We ran HSE06 with spin–orbit coupling on holes in ScGe2TaO8 in I-4m2, No. 119 and found that its thermopower at 600 K for a doping level of 1e+18 cm⁻³ is 825 μV/K, its thermopower at 600 K for a doping level of 1e+19 cm⁻³ is 626 μV/K, its thermopower at 600 K for a doping level of 1e+20 cm⁻³ is 429 μV/K and its thermopower at 600 K for a doping level of 1e+21 cm⁻³ is 236 μV/K.
When holes in CuIn2PSe2 in I-4m2, No. 119 is calculated with HSE06 with spin–orbit coupling, the thermopower at 600 K for a doping level of 1e+18 cm⁻³ is 618 μV/K, the thermopower at 600 K for a doping level of 1e+19 cm⁻³ is 422 μV/K, the thermopower at 600 K for a doping level of 1e+20 cm⁻³ is 237 μV/K and the thermopower at 600 K for a doping level of 1e+21 cm⁻³ is 99 μV/K.
We ran r²SCAN with spin–orbit coupling on holes in C3H3KO3 in P2_1/c, No. 14 (remark: The holes are so heavy that they may hop rather than move in bands, which the calculation assumes) and found that its thermopower at 600 K for a doping level of 1e+18 cm⁻³ is 807 μV/K, its thermopower at 600 K for a doping level of 1e+19 cm⁻³ is 608 μV/K, its thermopower at 600 K for a doping level of 1e+20 cm⁻³ is 409 μV/K and its thermopower at 600 K for a doping level of 1e+21 cm⁻³ is 208 μV/K.
When holes in vacancy-ordered double perovskite Cs2PdI6 is calculated with HSE06 with spin–orbit coupling, the thermopower at 600 K for a doping level of 1e+18 cm⁻³ is -159 μV/K, the thermopower at 600 K for a doping level of 1e+19 cm⁻³ is 351 μV/K, the thermopower at 600 K for a doping level of 1e+20 cm⁻³ is 321 μV/K and the thermopower at 600 K for a doping level of 1e+21 cm⁻³ is 150 μV/K.
We ran HSE06 with spin–orbit coupling on holes in ordered Mg0.2Hg0.8S in I-4m2, No. 119 and found that its thermopower at 600 K for a doping level of 1e+18 cm⁻³ is 648 μV/K, its thermopower at 600 K for a doping level of 1e+19 cm⁻³ is 450 μV/K, its thermopower at 600 K for a doping level of 1e+20 cm⁻³ is 256 μV/K and its thermopower at 600 K for a doping level of 1e+21 cm⁻³ is 94 μV/K.
We ran r²SCAN with spin–orbit coupling on electrons in Bi3InTe6 in R3m, No. 160 (remark: The undoped crystal's own electrons and holes change the coefficient by 10 μV/K or more up to 10¹⁹ per cm³ at 300 K, up to 10¹⁹ at 600 K and up to 10²⁰ at 900 K, and the second set's often at heavier doping and lower temperature too. Those values hang on the gap, and on giving electrons and holes the same relaxation time. r2SCAN usually makes a gap too narrow. HSE06 gives these bands a gap of 0.03 eV) and found that its thermopower at 600 K for a doping level of 1e+21 cm⁻³ is -58 μV/K.
When holes in Y2Zr8O19 in P-4m2, No. 115 is calculated with r²SCAN with spin–orbit coupling (remark: The holes are so heavy that they may hop rather than move in bands, which the calculation assumes), the thermopower at 600 K for a doping level of 1e+18 cm⁻³ is 744 μV/K, the thermopower at 600 K for a doping level of 1e+19 cm⁻³ is 546 μV/K, the thermopower at 600 K for a doping level of 1e+20 cm⁻³ is 347 μV/K and the thermopower at 600 K for a doping level of 1e+21 cm⁻³ is 151 μV/K.
We ran HSE06 with spin–orbit coupling on electrons in Ba3InB9O18 in P63/m and found that its thermopower at 600 K for a doping level of 1e+21 cm⁻³ is -23 μV/K.
When electrons in Rb3CuO2 in P2_1/c, No. 14 is calculated with r²SCAN with spin–orbit coupling, the thermopower at 600 K for a doping level of 1e+21 cm⁻³ is -43 μV/K.
We ran HSE06 with spin–orbit coupling on electrons in Hg2GeSiAs4 in I-4, No. 82 and found that its thermopower at 600 K for a doping level of 1e+18 cm⁻³ is -117 μV/K and its thermopower at 600 K for a doping level of 1e+19 cm⁻³ is -60 μV/K.
When electrons in D023 HfAl3 is calculated with r²SCAN with spin–orbit coupling (remark: The undoped crystal's own electrons and holes change the coefficient by 10 μV/K or more up to 10²¹ per cm³ at 300 K, up to 10²¹ at 600 K and up to 10²¹ at 900 K, and the second set's often at heavier doping and lower temperature too. Those values, of which some even have their sign reversed, hang on the overlap, and on giving electrons and holes the same relaxation time), the thermopower at 600 K for a doping level of 1e+18 cm⁻³ is -1 μV/K, the thermopower at 600 K for a doping level of 1e+19 cm⁻³ is -1 μV/K and the thermopower at 600 K for a doping level of 1e+21 cm⁻³ is 0 μV/K.
When electrons in cubic Laves phase PrPt2 is calculated with HSE06, the thermopower at 600 K for a doping level of 1e+18 cm⁻³ is 16 μV/K, the thermopower at 600 K for a doping level of 1e+19 cm⁻³ is 16 μV/K, the thermopower at 600 K for a doping level of 1e+20 cm⁻³ is 15 μV/K and the thermopower at 600 K for a doping level of 1e+21 cm⁻³ is 10 μV/K.
We ran HSE06 with spin–orbit coupling on holes in ordered SnSe0.2S0.8 in C2/m, No. 12 and found that its thermopower at 600 K for a doping level of 1e+21 cm⁻³ is 59 μV/K.